Ca6SnS8 (Fm-3m); PBEsol (remark: doubtful); static dielectric constant: 11.3